Relaxed structures from a DFT study of the reaction O-H* + Cu(hfac)2 → O-Cu(hfac)* + Hhfac (first ligand exchange) on hydroxylated α-Al2O3(0001), with 15.3 bridging OH per nm²

They can include metastable forms and reference structures, such as a clean host or a free molecule. Learned potentials proposed many of the starting structures, and made any amorphous part.

A slab (Al49C10CuF12H23O88, net moment 1 μB), relaxed in r2SCAN+rVV10 with the first 35 atoms held:
183
Lattice="12.5758 0 0 -6.2879 10.891 0 0 0 25" pbc="T T F"
Al 0.001 0 6
Al 8.085 1.556 6
Al 3.594 3.112 6
Al -0.897 4.668 6
Al 7.187 6.224 6
Al 2.696 7.78 6
Al -1.796 9.335 6
O 11.002 0.59 6.137
O 1.299 1.069 6.137
O 3.871 1.453 6.137
O 6.511 2.146 6.137
O 9.383 2.625 6.137
O -0.621 3.009 6.137
O 2.019 3.702 6.137
O 4.892 4.181 6.137
O 7.464 4.565 6.137
O -2.472 5.258 6.137
O 0.401 5.737 6.137
O 2.972 6.121 6.137
O 5.612 6.814 6.137
O -4.091 7.293 6.137
O -1.519 7.677 6.137
O 1.121 8.369 6.137
O 3.994 8.848 6.137
O 6.565 9.233 6.137
O -3.37 9.925 6.137
O -0.498 10.404 6.137
O 2.074 10.789 6.137
Al 5.391 1.038 7.002
Al 0.899 2.594 7.002
Al 8.984 4.149 7.002
Al 4.492 5.705 7.002
Al 0.001 7.261 7.002
Al -4.491 8.817 7.002
Al 3.594 10.373 7.002
Al 2.696 0.519 7.281
Al 10.78 2.075 7.281
Al 6.29 3.631 7.28
Al 1.797 5.187 7.281
Al -2.694 6.743 7.281
Al 5.39 8.299 7.281
Al 0.899 9.854 7.28
O 4.275 0.066 8.28
O 6.789 0.558 8.277
O 9.599 0.931 8.279
O -0.216 1.621 8.28
O 2.297 2.119 8.283
O 5.107 2.49 8.279
O 7.87 3.176 8.278
O 10.382 3.67 8.275
O 0.618 4.044 8.281
O 3.376 4.732 8.284
O 5.888 5.226 8.279
O 8.698 5.601 8.276
O -1.114 6.289 8.277
O 1.401 6.781 8.278
O 4.205 7.154 8.281
O 6.969 7.845 8.28
O -3.093 8.339 8.278
O -0.284 8.712 8.278
O 2.48 9.401 8.277
O 4.993 9.894 8.279
O -4.775 10.269 8.28
Al -0.899 4.667 9.149
Al 2.693 7.781 9.147
Al 0.001 0 9.152
Al 8.087 1.553 9.151
Al 3.598 3.111 9.15
Al 7.188 6.221 9.151
Al -1.795 9.334 9.152
Al 5.392 1.037 9.61
Al 0.897 2.599 9.614
Al 8.981 4.147 9.611
Al 4.489 5.705 9.611
Al -0.006 7.262 9.611
Al -4.495 8.816 9.612
Al 3.592 10.373 9.612
O 8.363 0.114 10.465
O 11.187 0.475 10.471
O 1.112 0.966 10.464
O 3.867 1.677 10.455
O 6.702 2.032 10.458
O 9.201 2.515 10.462
O -0.624 3.23 10.461
O 2.208 3.598 10.494
O 4.7 4.077 10.476
O 7.461 4.786 10.457
O -2.29 5.146 10.46
O 0.208 5.626 10.456
O 2.971 6.329 10.479
O 5.794 6.702 10.467
O 8.295 7.188 10.466
O -1.524 7.901 10.463
O 1.308 8.261 10.456
O 3.808 8.741 10.464
O 6.565 9.455 10.468
O -3.189 9.815 10.468
O -0.688 10.299 10.466
Al 2.693 0.519 11.373
Al 10.781 2.073 11.391
Al 6.302 3.623 11.39
Al 1.774 5.189 11.396
Al -2.697 6.741 11.389
Al 5.392 8.293 11.386
Al 0.898 9.849 11.391
Al 12.554 0.019 11.725
Al 8.071 1.57 11.722
Al 3.591 3.122 11.72
Al -0.929 4.687 11.718
Al 7.167 6.235 11.722
Al 2.672 7.794 11.712
Al -1.823 9.356 11.726
O 5.132 2.641 12.544
O 4.07 0 12.628
O 6.939 0.44 12.594
H 4.836 0.601 12.62
O 9.611 1.093 12.572
O -0.412 1.548 12.624
O 2.454 2.01 12.607
H 0.334 2.171 12.617
O 7.666 3.089 12.622
O -2.052 3.555 12.597
O 0.618 4.221 12.568
O 6.031 5.105 12.582
H 3.966 5.281 12.613
O 8.71 5.764 12.555
O -1.324 6.211 12.619
O 1.518 6.669 12.551
H -0.574 6.83 12.63
O 4.208 7.325 12.574
O 6.758 7.752 12.635
O -2.951 8.227 12.611
O -0.284 8.885 12.565
O 2.27 9.302 12.64
O 5.151 9.774 12.624
O -4.763 10.445 12.569
H 8.415 3.709 12.658
O 3.221 4.651 12.712
H 7.519 8.358 12.666
H 3.013 9.929 12.671
H 2.856 1.645 13.398
H -1.693 3.295 13.448
H 4.322 7.701 13.448
H -2.573 7.944 13.447
H 5.568 9.492 13.443
H 7.279 0.181 13.453
H 9.77 1.349 13.48
H 5.34 2.778 13.47
H 0.718 4.414 13.503
H 6.321 4.856 13.462
H 8.874 5.98 13.471
H 1.668 6.488 13.482
H -0.118 9.12 13.477
H -4.597 10.687 13.48
Cu 3.294 4.55 14.954
F 5.866 0.789 15.274
O 4.261 2.886 15.286
O 1.576 3.67 15.254
O 5.013 5.426 15.257
O 2.339 6.234 15.27
F 7.512 6.223 15.292
F 0.709 8.297 15.319
F -0.922 2.884 15.385
F -0.305 0.818 15.646
C 1.419 2.477 15.609
C 5.183 6.62 15.593
C 2.861 7.326 15.623
C 3.749 1.796 15.653
F 6.911 8.279 15.655
C 2.397 1.5 15.805
C 4.214 7.612 15.773
F 2.332 9.656 15.792
C 6.638 6.996 15.935
F -2.017 10.366 15.923
C 4.773 0.71 16.032
C -0.027 2.086 15.971
C 1.85 8.426 15.999
H 2.103 0.513 16.13
H 4.516 8.602 16.081
F 5.144 0.891 17.313
F -0.185 2.209 17.301
F 6.83 6.823 17.255
F 1.56 8.315 17.308

A slab (Al49C10CuF12H23O88, net moment 1 μB), relaxed in r2SCAN+rVV10 with the first 35 atoms held:
183
Lattice="12.5758 0 0 -6.2879 10.891 0 0 0 25" pbc="T T F"
Al 0.001 0 6
Al 8.085 1.556 6
Al 3.594 3.112 6
Al -0.897 4.668 6
Al 7.187 6.224 6
Al 2.696 7.78 6
Al -1.796 9.335 6
O 11.002 0.59 6.137
O 1.299 1.069 6.137
O 3.871 1.453 6.137
O 6.511 2.146 6.137
O 9.383 2.625 6.137
O -0.621 3.009 6.137
O 2.019 3.702 6.137
O 4.892 4.181 6.137
O 7.464 4.565 6.137
O -2.472 5.258 6.137
O 0.401 5.737 6.137
O 2.972 6.121 6.137
O 5.612 6.814 6.137
O -4.091 7.293 6.137
O -1.519 7.677 6.137
O 1.121 8.369 6.137
O 3.994 8.848 6.137
O 6.565 9.233 6.137
O -3.37 9.925 6.137
O -0.498 10.404 6.137
O 2.074 10.789 6.137
Al 5.391 1.038 7.002
Al 0.899 2.594 7.002
Al 8.984 4.149 7.002
Al 4.492 5.705 7.002
Al 0.001 7.261 7.002
Al -4.491 8.817 7.002
Al 3.594 10.373 7.002
Al 2.695 0.518 7.281
Al 10.78 2.074 7.282
Al 6.29 3.63 7.281
Al 1.797 5.187 7.28
Al -2.695 6.743 7.28
Al 5.39 8.299 7.282
Al 0.899 9.855 7.28
O 4.275 0.065 8.278
O 6.789 0.559 8.277
O 9.598 0.934 8.279
O -0.215 1.622 8.281
O 2.296 2.119 8.281
O 5.108 2.491 8.279
O 7.87 3.177 8.28
O 10.383 3.671 8.279
O 0.617 4.044 8.282
O 3.377 4.731 8.282
O 5.889 5.225 8.28
O 8.699 5.6 8.279
O -1.115 6.288 8.279
O 1.4 6.781 8.277
O 4.206 7.154 8.28
O 6.97 7.843 8.28
O -3.093 8.337 8.277
O -0.285 8.711 8.277
O 2.479 9.402 8.276
O 4.992 9.895 8.278
O -4.775 10.268 8.278
Al 3.597 3.11 9.148
Al -0.897 4.667 9.147
Al 2.694 7.782 9.147
Al 0.002 -0.001 9.153
Al 8.087 1.553 9.152
Al 7.188 6.221 9.151
Al -1.798 9.334 9.151
Al 5.389 1.036 9.611
Al 0.898 2.594 9.614
Al 8.981 4.148 9.612
Al 4.489 5.707 9.61
Al -0.004 7.265 9.609
Al -4.496 8.816 9.613
Al 3.593 10.374 9.613
O 3.86 1.674 10.449
O 8.363 0.121 10.463
O 11.187 0.48 10.468
O 1.113 0.964 10.465
O 6.701 2.035 10.461
O 9.199 2.521 10.473
O -0.621 3.232 10.467
O 2.206 3.6 10.489
O 4.697 4.079 10.477
O 7.463 4.786 10.464
O -2.291 5.144 10.47
O 0.21 5.631 10.458
O 2.969 6.33 10.472
O 5.795 6.701 10.468
O 8.298 7.186 10.469
O -1.522 7.895 10.465
O 1.307 8.261 10.454
O 3.806 8.739 10.458
O 6.561 9.453 10.462
O -3.185 9.808 10.463
O -0.685 10.297 10.462
Al 2.696 0.51 11.387
Al 10.783 2.07 11.394
Al 6.291 3.624 11.386
Al 1.784 5.194 11.386
Al -2.695 6.738 11.394
Al 5.387 8.297 11.397
Al 0.9 9.853 11.387
Al 12.557 0.015 11.725
Al 8.066 1.574 11.726
Al 3.58 3.112 11.716
Al -0.923 4.684 11.713
Al 7.164 6.243 11.719
Al 2.673 7.803 11.713
Al -1.818 9.352 11.722
O 5.122 2.631 12.526
O 6.935 0.442 12.599
H 4.819 0.596 12.641
O 9.607 1.104 12.576
O -0.409 1.544 12.631
O 2.445 1.999 12.598
H 0.351 2.15 12.625
O 7.659 3.097 12.64
O -2.036 3.556 12.618
O 0.631 4.219 12.566
O 6.036 5.107 12.6
H 3.964 5.277 12.611
O 8.702 5.765 12.578
O -1.31 6.203 12.631
O 1.537 6.671 12.569
H -0.57 6.835 12.626
O 4.207 7.322 12.556
O 6.756 7.754 12.637
O -2.939 8.217 12.614
O -0.276 8.878 12.561
O 2.269 9.316 12.624
O 5.132 9.783 12.596
O -4.764 10.425 12.554
O -2.222 10.873 12.619
H 8.416 3.708 12.664
O 3.223 4.644 12.712
H 7.503 8.375 12.67
H 3.023 9.929 12.657
H 7.295 0.174 13.446
H -1.643 3.269 13.446
H 6.46 4.81 13.409
H 9.766 1.348 13.488
H 2.773 1.728 13.46
H 5.271 2.726 13.466
H 0.722 4.562 13.454
H 8.86 6.042 13.48
H 1.755 6.532 13.494
H 4.315 7.547 13.482
H -2.553 7.951 13.452
H -0.108 9.118 13.472
H 5.464 9.518 13.456
H -4.588 10.642 13.469
Cu 3.321 4.558 14.959
O 4.375 6.183 15.234
F 6.773 1.613 15.34
O 2.274 2.946 15.304
O 4.898 3.442 15.274
O 1.745 5.685 15.286
F -0.187 7.484 15.256
F 1.221 0.54 15.388
F 5.382 8.592 15.355
C 5.571 6.228 15.606
C 1.075 2.904 15.664
C 6.031 3.849 15.652
C 0.611 5.286 15.674
F 7.38 7.796 15.654
F -0.749 1.359 15.78
F 8.295 3.089 15.794
C 6.45 5.163 15.817
C 0.192 3.973 15.851
F -1.651 6.029 15.917
C 0.555 1.501 16.034
C 7.023 2.729 16.018
C -0.372 6.415 16.029
C 6.091 7.635 15.963
H 7.459 5.364 16.145
H -0.819 3.776 16.174
F 6.904 2.454 17.33
F -0.169 6.787 17.305
F 5.962 7.819 17.289
F 0.739 1.306 17.352

A slab (Al49C10CuF12H23O88, net moment 1 μB), relaxed in r2SCAN+rVV10 with the first 35 atoms held:
183
Lattice="12.5758 0 0 -6.2879 10.891 0 0 0 25" pbc="T T F"
Al 0.001 0 6
Al 8.085 1.556 6
Al 3.594 3.112 6
Al -0.897 4.668 6
Al 7.187 6.224 6
Al 2.696 7.78 6
Al -1.796 9.335 6
O 11.002 0.59 6.137
O 1.299 1.069 6.137
O 3.871 1.453 6.137
O 6.511 2.146 6.137
O 9.383 2.625 6.137
O -0.621 3.009 6.137
O 2.019 3.702 6.137
O 4.892 4.181 6.137
O 7.464 4.565 6.137
O -2.472 5.258 6.137
O 0.401 5.737 6.137
O 2.972 6.121 6.137
O 5.612 6.814 6.137
O -4.091 7.293 6.137
O -1.519 7.677 6.137
O 1.121 8.369 6.137
O 3.994 8.848 6.137
O 6.565 9.233 6.137
O -3.37 9.925 6.137
O -0.498 10.404 6.137
O 2.074 10.789 6.137
Al 5.391 1.038 7.002
Al 0.899 2.594 7.002
Al 8.984 4.149 7.002
Al 4.492 5.705 7.002
Al 0.001 7.261 7.002
Al -4.491 8.817 7.002
Al 3.594 10.373 7.002
Al 2.695 0.518 7.282
Al 10.78 2.074 7.282
Al 6.29 3.63 7.28
Al 1.797 5.187 7.28
Al -2.694 6.743 7.28
Al 5.39 8.299 7.281
Al 0.899 9.855 7.28
O 4.275 0.065 8.278
O 6.789 0.559 8.277
O 9.598 0.934 8.279
O -0.215 1.622 8.281
O 2.296 2.119 8.281
O 5.108 2.491 8.279
O 7.871 3.177 8.28
O 10.383 3.671 8.279
O 0.618 4.045 8.282
O 3.377 4.731 8.282
O 5.889 5.225 8.279
O 8.7 5.6 8.279
O -1.115 6.288 8.279
O 1.4 6.781 8.277
O 4.206 7.154 8.28
O 6.97 7.843 8.28
O -3.093 8.337 8.277
O -0.285 8.711 8.277
O 2.479 9.402 8.276
O 4.992 9.895 8.278
O -4.775 10.268 8.278
Al 3.597 3.11 9.149
Al -0.897 4.667 9.148
Al 7.188 6.221 9.15
Al 2.694 7.782 9.147
Al 0.002 -0.001 9.153
Al 8.086 1.553 9.152
Al -1.797 9.334 9.151
Al 5.389 1.036 9.611
Al 0.898 2.595 9.615
Al 8.981 4.148 9.612
Al 4.489 5.707 9.609
Al -0.004 7.264 9.609
Al -4.496 8.816 9.613
Al 3.593 10.374 9.613
O 3.86 1.674 10.449
O 8.363 0.121 10.463
O 11.187 0.48 10.468
O 1.113 0.964 10.466
O 6.701 2.034 10.46
O 9.199 2.521 10.473
O -0.62 3.232 10.467
O 2.206 3.6 10.49
O 4.698 4.079 10.475
O 7.463 4.786 10.462
O -2.29 5.144 10.471
O 0.21 5.632 10.46
O 2.969 6.331 10.471
O 5.796 6.701 10.466
O 8.298 7.186 10.469
O -1.522 7.896 10.465
O 1.307 8.26 10.455
O 3.806 8.739 10.458
O 6.561 9.453 10.462
O -3.186 9.809 10.463
O -0.685 10.298 10.462
Al 2.696 0.51 11.388
Al 10.783 2.07 11.395
Al 6.291 3.624 11.384
Al 1.785 5.195 11.388
Al -2.694 6.739 11.394
Al 5.387 8.297 11.396
Al 0.9 9.853 11.387
Al 12.556 0.015 11.726
Al 8.065 1.574 11.725
Al 3.581 3.112 11.717
Al -0.922 4.684 11.714
Al 7.165 6.243 11.716
Al 2.673 7.803 11.714
Al -1.818 9.352 11.722
O 5.123 2.632 12.526
O 6.934 0.443 12.598
H 4.82 0.596 12.641
O 9.606 1.105 12.576
O -0.411 1.543 12.632
O 2.447 2 12.601
H 0.349 2.15 12.628
O 7.659 3.097 12.639
O -2.037 3.556 12.618
O 0.632 4.219 12.569
O 6.036 5.107 12.596
H 3.969 5.281 12.596
O 8.701 5.765 12.577
O -1.311 6.203 12.632
O 1.539 6.671 12.572
H -0.571 6.835 12.629
O 4.207 7.322 12.555
O 6.756 7.753 12.636
O -2.94 8.217 12.613
O -0.276 8.878 12.56
O 2.268 9.317 12.623
O 5.131 9.782 12.594
O -4.764 10.426 12.555
O -2.222 10.873 12.62
H 8.416 3.708 12.662
O 3.23 4.648 12.709
H 7.503 8.375 12.67
H 3.023 9.929 12.656
H 7.296 0.173 13.446
H -1.647 3.269 13.447
H 6.466 4.809 13.402
H 9.765 1.349 13.488
H 2.781 1.728 13.46
H 5.279 2.73 13.466
H 0.719 4.55 13.461
H 8.859 6.045 13.479
H 1.778 6.524 13.491
H 4.324 7.532 13.483
H -2.554 7.951 13.452
H -0.107 9.117 13.471
H 5.459 9.518 13.456
H -4.59 10.644 13.469
Cu 3.413 4.588 14.963
O 4.473 6.21 15.227
F 6.847 1.623 15.347
O 2.371 2.976 15.319
O 4.991 3.469 15.265
O 1.846 5.719 15.305
F -0.106 7.504 15.25
F 1.301 0.575 15.386
F 5.479 8.621 15.36
C 6.129 3.873 15.627
C 5.674 6.254 15.584
F 7.485 7.82 15.597
C 1.173 2.937 15.683
F 8.393 3.1 15.71
C 0.713 5.32 15.696
F -0.655 1.4 15.829
C 6.553 5.187 15.786
C 0.293 4.007 15.873
C 6.203 7.657 15.938
C 7.127 2.755 15.985
F -1.547 6.057 15.978
C 0.655 1.534 16.055
H 7.566 5.385 16.102
C -0.268 6.451 16.052
H -0.717 3.812 16.198
F 7.052 2.515 17.308
F -0.035 6.851 17.313
F 6.111 7.829 17.269
F 0.868 1.328 17.366

A slab (Al49C10CuF12H23O88, net moment 1 μB), relaxed in r2SCAN+rVV10 with the first 35 atoms held:
183
Lattice="12.5758 0 0 -6.2879 10.891 0 0 0 25" pbc="T T F"
Al 0.001 0 6
Al 8.085 1.556 6
Al 3.594 3.112 6
Al -0.897 4.668 6
Al 7.187 6.224 6
Al 2.696 7.78 6
Al -1.796 9.335 6
O 11.002 0.59 6.137
O 1.299 1.069 6.137
O 3.871 1.453 6.137
O 6.511 2.146 6.137
O 9.383 2.625 6.137
O -0.621 3.009 6.137
O 2.019 3.702 6.137
O 4.892 4.181 6.137
O 7.464 4.565 6.137
O -2.472 5.258 6.137
O 0.401 5.737 6.137
O 2.972 6.121 6.137
O 5.612 6.814 6.137
O -4.091 7.293 6.137
O -1.519 7.677 6.137
O 1.121 8.369 6.137
O 3.994 8.848 6.137
O 6.565 9.233 6.137
O -3.37 9.925 6.137
O -0.498 10.404 6.137
O 2.074 10.788 6.137
Al 5.39 1.038 7.002
Al 0.899 2.594 7.002
Al 8.984 4.149 7.002
Al 4.492 5.705 7.002
Al 0.001 7.261 7.002
Al -4.49 8.817 7.002
Al 3.594 10.373 7.002
Al 2.695 0.519 7.281
Al 10.78 2.075 7.281
Al 6.289 3.631 7.28
Al 1.797 5.186 7.282
Al -2.694 6.742 7.281
Al 5.392 8.298 7.281
Al 0.898 9.854 7.281
O 4.275 0.066 8.278
O 6.79 0.557 8.278
O 9.595 0.931 8.282
O -0.217 1.621 8.281
O 2.296 2.116 8.279
O 5.106 2.489 8.278
O 7.87 3.177 8.277
O 10.383 3.67 8.279
O 0.614 4.045 8.28
O 3.377 4.733 8.28
O 5.891 5.225 8.277
O 8.701 5.599 8.279
O -1.114 6.289 8.28
O 1.399 6.786 8.283
O 4.209 7.158 8.279
O 6.972 7.844 8.278
O -3.092 8.338 8.276
O -0.281 8.711 8.282
O 2.478 9.4 8.284
O 4.99 9.893 8.28
O -4.776 10.269 8.277
Al 8.083 1.557 9.148
Al -1.797 9.334 9.149
Al 3.595 3.11 9.152
Al -0.898 4.668 9.152
Al 7.189 6.221 9.151
Al 2.7 7.778 9.15
Al -6.286 10.889 9.151
Al 5.384 1.039 9.611
Al 0.895 2.592 9.612
Al 8.981 4.149 9.612
Al 4.494 5.704 9.61
Al -0.001 7.267 9.614
Al -4.493 8.815 9.611
Al 3.591 10.373 9.612
O 8.361 0.106 10.48
O 11.184 0.478 10.467
O 1.109 0.964 10.466
O 3.865 1.678 10.463
O 6.697 2.038 10.456
O 9.197 2.518 10.465
O -0.622 3.232 10.468
O 2.201 3.591 10.468
O 4.702 4.076 10.466
O 7.465 4.782 10.465
O -2.287 5.142 10.472
O 0.214 5.634 10.464
O 2.969 6.344 10.455
O 5.803 6.699 10.459
O 8.302 7.183 10.463
O -1.522 7.898 10.461
O 1.309 8.266 10.493
O 3.802 8.744 10.476
O 6.562 9.454 10.457
O -3.188 9.814 10.46
O -0.691 10.294 10.457
Al 2.693 0.517 11.389
Al 10.782 2.07 11.387
Al 6.287 3.626 11.391
Al 1.795 5.187 11.373
Al -2.693 6.741 11.391
Al 5.404 8.291 11.391
Al 0.876 9.857 11.396
Al 12.556 0.012 11.723
Al 8.062 1.57 11.713
Al 3.566 3.133 11.727
Al -0.92 4.687 11.726
Al 7.173 6.238 11.722
Al 2.693 7.79 11.72
Al -1.827 9.354 11.718
O 4.233 7.31 12.545
O 6.908 0.446 12.552
H 4.816 0.605 12.631
O 9.598 1.101 12.574
O -0.428 1.529 12.636
O 2.439 2.004 12.612
O 5.106 2.662 12.565
O 7.66 3.079 12.639
O -2.035 3.55 12.625
O 0.626 4.222 12.57
O 3.172 4.668 12.629
O 6.041 5.108 12.594
H 3.938 5.269 12.62
O 8.713 5.76 12.572
O -1.31 6.216 12.624
O 1.555 6.678 12.607
H -0.564 6.839 12.616
O 6.768 7.757 12.623
O -2.95 8.223 12.597
O -0.28 8.888 12.569
O 5.132 9.773 12.582
H 3.066 9.949 12.612
O -4.764 10.431 12.555
O -2.222 10.878 12.62
H 0.332 2.135 12.667
H 8.403 3.706 12.67
H 7.516 8.377 12.658
O 2.322 9.319 12.71
H 9.713 1.476 13.449
H 2.817 1.72 13.448
H -1.618 3.268 13.444
H 1.958 6.313 13.398
H -2.592 7.962 13.448
H 7.058 0.262 13.482
H 5.273 2.898 13.477
H 0.791 4.466 13.481
H 6.382 4.848 13.452
H 8.872 6.016 13.48
H 4.44 7.445 13.471
H -0.18 9.08 13.503
H 5.42 9.524 13.464
H -4.6 10.648 13.472
Cu 2.392 9.209 14.953
O 7.729 0.002 15.275
F 6.103 2.069 15.318
F 4.956 5.442 15.264
O 3.356 7.544 15.289
O 0.674 8.333 15.26
O 4.111 10.08 15.265
F -5.963 10.876 15.291
F -1.826 7.548 15.38
C 10.572 0.384 15.599
C 8.252 1.094 15.626
F -1.211 5.481 15.641
C 0.514 7.139 15.611
F -0.274 2.04 15.664
C 2.843 6.453 15.651
C 9.606 1.378 15.777
F 7.729 3.425 15.79
C 1.49 6.16 15.804
C 12.028 0.757 15.939
F 3.356 4.129 15.904
C 7.244 2.197 15.999
C 3.863 5.361 16.022
C -0.933 6.749 15.968
H 9.909 2.368 16.083
H 1.195 5.172 16.124
F 12.223 0.577 17.258
F 6.952 2.089 17.308
F 4.235 5.531 17.303
F -1.096 6.87 17.298

A slab (Al49H21O84), relaxed in r2SCAN+rVV10 with the first 35 atoms held:
154
Lattice="12.5758 0 0 -6.2879 10.891 0 0 0 25" pbc="T T F"
Al 0.001 0 6
Al 8.085 1.556 6
Al 3.594 3.112 6
Al -0.897 4.668 6
Al 7.187 6.224 6
Al 2.696 7.78 6
Al -1.796 9.335 6
O 11.002 0.59 6.137
O 1.299 1.069 6.137
O 3.871 1.453 6.137
O 6.511 2.146 6.137
O 9.383 2.625 6.137
O -0.621 3.009 6.137
O 2.019 3.702 6.137
O 4.892 4.181 6.137
O 7.464 4.565 6.137
O -2.472 5.258 6.137
O 0.401 5.737 6.137
O 2.972 6.121 6.137
O 5.612 6.814 6.137
O -4.091 7.293 6.137
O -1.519 7.677 6.137
O 1.121 8.369 6.137
O 3.994 8.848 6.137
O 6.565 9.233 6.137
O -3.37 9.925 6.137
O -0.498 10.404 6.137
O 2.074 10.788 6.137
Al 5.39 1.038 7.002
Al 0.899 2.594 7.002
Al 8.984 4.149 7.002
Al 4.492 5.705 7.002
Al 0.001 7.261 7.002
Al -4.49 8.817 7.002
Al 3.594 10.373 7.002
Al 2.695 0.518 7.28
Al 10.78 2.075 7.281
Al 6.289 3.63 7.28
Al 1.797 5.188 7.281
Al -2.693 6.743 7.281
Al 5.389 8.3 7.282
Al 0.9 9.854 7.281
O 4.277 0.064 8.281
O 6.788 0.56 8.278
O 9.597 0.936 8.278
O -0.215 1.622 8.281
O 2.298 2.114 8.277
O 5.105 2.489 8.28
O 7.866 3.18 8.283
O 10.381 3.671 8.279
O 0.615 4.044 8.279
O 3.377 4.732 8.28
O 5.89 5.227 8.28
O 8.697 5.6 8.28
O -1.113 6.287 8.281
O 1.402 6.781 8.28
O 4.207 7.155 8.281
O 6.969 7.846 8.279
O -3.091 8.338 8.276
O -0.281 8.711 8.278
O 2.478 9.402 8.28
O 4.992 9.896 8.277
O -4.773 10.269 8.278
Al 3.592 3.11 9.146
Al 7.185 6.226 9.146
Al -1.792 9.33 9.15
Al 8.087 1.555 9.152
Al -0.897 4.665 9.151
Al 2.696 7.782 9.159
Al -6.287 10.89 9.155
Al 5.389 1.032 9.61
Al 0.892 2.591 9.611
Al 8.978 4.153 9.612
Al 4.489 5.709 9.609
Al 0.006 7.259 9.613
Al -4.493 8.82 9.609
Al 3.592 10.377 9.615
O 8.36 0.128 10.462
O 11.187 0.486 10.465
O 1.115 0.964 10.468
O 3.866 1.667 10.461
O 6.69 2.036 10.466
O 9.19 2.527 10.47
O -0.625 3.234 10.463
O 2.2 3.582 10.467
O 4.697 4.076 10.471
O 7.453 4.795 10.472
O -2.29 5.146 10.468
O 0.217 5.63 10.469
O 2.976 6.33 10.472
O 5.793 6.709 10.472
O 8.306 7.187 10.457
O -1.516 7.896 10.461
O 1.314 8.246 10.469
O 3.805 8.744 10.461
O 6.566 9.464 10.457
O -3.181 9.806 10.466
O -0.678 10.295 10.466
Al 2.696 0.498 11.386
Al 10.776 2.076 11.39
Al 6.278 3.632 11.373
Al 1.801 5.179 11.39
Al -2.688 6.74 11.385
Al 5.392 8.33 11.395
Al 0.915 9.846 11.384
Al -0.017 0.031 11.733
Al 8.054 1.587 11.727
Al 3.554 3.091 11.713
Al -0.917 4.687 11.722
Al 7.177 6.266 11.707
Al 2.703 7.783 11.74
Al -1.806 9.348 11.721
O 6.938 0.445 12.614
H 4.836 0.582 12.643
O 9.594 1.12 12.571
O -0.423 1.553 12.629
O 2.439 1.97 12.608
O 5.113 2.666 12.554
O 7.636 3.125 12.623
O -2.048 3.563 12.608
H 8.392 3.736 12.648
O 0.623 4.207 12.57
O 3.157 4.597 12.649
O 5.984 5.173 12.618
O 8.696 5.766 12.57
O -1.318 6.208 12.627
O 1.578 6.65 12.62
H -0.57 6.828 12.648
O 4.244 7.448 12.634
O 6.781 7.782 12.606
O -2.935 8.218 12.607
H 7.524 8.407 12.64
O -0.265 8.869 12.563
O 2.277 9.319 12.612
O 5.123 9.814 12.578
H 3.044 9.916 12.648
O -4.764 10.421 12.561
O -2.212 10.867 12.627
H 0.324 2.174 12.651
H 3.991 5.08 12.657
H 4.673 6.628 12.89
H 7.345 0.15 13.432
H 2.823 1.69 13.442
H -1.661 3.278 13.439
H 6.367 4.88 13.45
H -2.543 7.936 13.437
H 5.35 9.452 13.436
H 9.774 1.352 13.481
H 5.306 2.837 13.475
H 0.786 4.472 13.474
H 8.857 6.044 13.472
H 1.973 6.394 13.457
H -0.083 9.107 13.471
H -4.597 10.647 13.475
